Simulation summary

* monoclinic TmO2H: optB86b-vdW (remark: 4f moments left out) magnetic moment 0.00 μ_B/atom
* SbPCl4F6 (P4/n): r²SCAN+D4 magnetic moment 0.00 μ_B/atom